Simulation summary

crystal  symmetry  functional  electronic permittivity  ionic permittivity  refractive index  birefringence  reflectance below the gap  electronic polarisability [Å³ per formula unit]
CaYCuSe2S  Cmcm  r2SCAN  7.01  9.79  2.65  0.124  0.204  21.1
Gd3SbO7  Cmcm  r²SCAN and HSE06  3.89  23.9  1.97  0.007  0.107  17.7